* chromium platinum palladium phosphide CrPt4PdP in P4/mmm, neutral Pd antisite on the P site (Pd_P), 28-atom cell: DFT-PBEsol mean outward NN displacement Δr around the defect 0.118 Å, greatest distance moved by any host atom 0.134 Å
* intermetallic NbWMo4 in Cmm2, (010)-oriented surface, 4.5 Å film: HSE12s+SOC average DOS within approximately ±0.2 eV of the Fermi level 0.809 states/eV per atom
* cadmium mercury sulfide Cd2HgS3 in P63mc, neutral S antisite on the Hg site (S_Hg), 36-atom cell: DFT-r2SCAN computed largest energy gap near the Fermi level 0.766 eV, computed electronic gap between occupied and empty levels 0.766 eV
* magnesium nickel silicide MgNi2Si2, (100) film, about 11 Å thick (on the ordered crystal's own axes): DFT-HSE06 average DOS within approximately ±0.2 eV of the Fermi level 0.324 states/eV per atom
* palladium rhodium selenide PdRh2Se4 in Fd-3m: MS-PBEl average DOS within approximately ±0.4 eV of the Fermi level 0.503 states/eV per atom
* Cd2Sn3ZnO6 in Cm, neutral O vacancy (next to 1 Cd, 2 Sn and 1 Zn), 24-atom cell, from the pure elements: rVV10 (remark: doubtful: it relaxed to a cell whose proportions differ from the given one's by over 8%) E_f 3.08 eV
* t-hafnium(IV) oxide, (100)-oriented surface, 5.3 Å film: PBE0@PBE (remark: doubtful: the cell's symmetry or starting geometry may have kept it from a lower structure) ionization potential 6.26 eV
* intermetallic Sr2Zn2HgAl in P-6m2: AM05 computed band gap 0.00 eV
* intermetallic Ti2WNi in P4/mmm: DFT-PBEsol softest optical mode frequency at q = 0 (negative if unstable) 149.4 cm-1
* La3Ir2 in R-3, Sr substituting for La (10-fold site), 5.56% Sr: MS0 average DOS within approximately ±0.4 eV of the Fermi level 0.714 states/eV per atom
* PtTe in R-3m, P substituting for Te, 1 in 26: DFT-r2SCAN average DOS within approximately ±0.4 eV of the Fermi level 0.418 states/eV per atom
* titanium aluminum oxide TiAlO3 in Pnma: DFT-r2SCAN average DOS within approximately ±0.4 eV of the Fermi level 0.225 states/eV per atom, spin polarization ratio near the Fermi energy 99.94 %, highest spin magnetic moment among all atomic sites 0.923 μB
* titanium palladium germanide Ti2Pd9Ge in P4/mmm, neutral Ge monovacancy (V_Ge), 48-atom cell, from the pure elements: r²SCAN+D3(BJ) E_f 2.12 eV
* CrAg3S4 in I-42m, neutral Cr vacancy, 32-atom cell, from the pure elements: DFT-HSE06 (remark: doubtful: it includes the strain energy of another functional's geometry) E_f 5.75 eV
* CrAsTe in P213, (001)-oriented surface, 9.4 Å film: DFT-r2SCAN magnetic moment 1.00 μB/atom
* SrPdAuSi2 in I-4m2, (100) surface, 8.7 Å film: GAM work function Φ 3.83 eV
* intermetallic V7Ir in I4/mmm, neutral Ir monovacancy (v_Ir), 32-atom cell, V-rich: r²SCAN+rVV10+SOC (remark: doubtful: it includes the strain energy of another functional's geometry) E_f 3.26 eV
* intermetallic Pt5Au in P4/mmm, Al at the Pt position (Al_Pt) (site 3 of 3), 1 in 20: DFT-PBEsol average DOS within approximately ±0.4 eV of the Fermi level 1.145 states/eV per atom
* inverse Heusler Fe2CoGe, (110)-oriented surface, 8.0 Å film: DFT-HSE06 computed band gap 0.00 eV
* yttrium rhodium hydride YRhH6 in R-3m, Er at the Y position (Er_Y), 1 in 4: SCAN+rVV10 net spin magnetic moment per cell 3 μB, highest spin magnetic moment among all atomic sites 3.077 μB
* calcium bismuth nitride Ca9Bi3N2 in P-3m1, neutral N monovacancy (V_N), 28-atom cell, from the pure elements: SCAN+rVV10 (remark: doubtful: it includes the strain energy of another functional's geometry) E_f 4.26 eV
* intermetallic CaNiIn2, (001) film, about 8 Å thick: vdW-DF3-opt2 work function Φ 4.07 eV
* francium rubidium antimonide Fr2RbSb in P63/mmc: DFT-HSE06 V/N 55.9 Å3/atom
* Ge2Sn2Se3Te in Amm2: DFT-HSE06 (remark: doubtful: it includes the strain energy of another functional's geometry) formation energy per atom -0.19 eV/atom
* intermetallic Nb3Mo in P4/mmm, neutral Mo monovacancy (V_Mo), 32-atom cell: rev-vdW-DF2 average DOS within approximately ±0.4 eV of the Fermi level 1.126 states/eV per atom
* tin platinum sulfide Sn2PtS6 in C2/m, sheet, 2 layers: rev-vdW-DF2 ionization potential 6.45 eV
* intermetallic RuCo4Ni in Amm2, (110)-oriented surface, 4.3 Å film: DFT-PBEsol surface formation energy 3.03 J/m²
* intermetallic PdSn in P63/mmc: r²SCAN+rVV10 formation energy per atom -0.51 eV/atom
* MgTiSiO5 in P1, Bi at the Mg position (Bi_Mg) (site 2 of 2), 1 in 4: vdW-DF-C09 net spin magnetic moment per cell 1 μB, highest spin magnetic moment among all atomic sites 0.363 μB
* intermetallic PtNi3 in I4/mmm, (100)-oriented surface, 3.6 Å film: HSEsol computed band gap 0.00 eV
* palladium sulfide Pd3S4 in Fd-3m, neutral S antisite on the Pd site (S_Pd) (6-fold site), 56-atom cell: rMS-RPBEl average DOS within approximately ±0.4 eV of the Fermi level 0.429 states/eV per atom
* vanadium(IV) oxybromide in Immm, sheet, 2 layers: HISS (remark: doubtful: this k-mesh is coarse for a metal) ionization potential 7.70 eV